Simulation summary

Within r²SCAN+rVV10, CsZr₈Si₈Sb₄Te₄ [Cmmm] is found to have a density of 5.85 g/cm³, an energy above competing phases of -3 meV/atom, a cohesive energy of 5.17 eV/atom and a states at Fermi level of 0.25 per eV per atom. Within HSE06 with spin-orbit coupling, Mg₂SnTe₃ [P6₃/mmc] is found to have an excess of the least direct gap over the band gap by HSE06 with spin-orbit coupling of 0.67 eV and a narrowing of HSE06's band gap by spin-orbit coupling of 0.08 eV. Sc₂CuSi [Amm2] (compare: mixture) was studied in RPBE against the same mixture relaxed again, where its energy in RPBE above the mixture of its competing phases equals 40 meV per atom. Within PBEsol, the (112) surface of HfZr₂N₃ [I4/mmm] is found to have a surface energy of 2.16 J/m2. Mg₄Au₅Hg₂ [I4/mmm] was studied in r²SCAN, where its computed band gap equals 0.00 eV. La3Ni4O12 [R-3c] was studied in r²SCAN, where its density equals 6.46 g/cm³, its energy above competing phases equals 154 meV/atom, its cohesive energy equals 5.35 eV/atom and its states at Fermi level equals 0.38 per eV per atom. Within r²SCAN, Ni₅PdBe₄Zn₃ [I4mm] is found to have a density of 7.79 g/cm³, an energy above competing phases of 69 meV/atom, a cohesive energy of 3.97 eV/atom and a states at Fermi level of 0.37 per eV per atom. The (100) surface of BaCaTi₂O₆ [Pmc2₁] was studied in r²SCAN, where its surface energy equals 1.08 J/m2.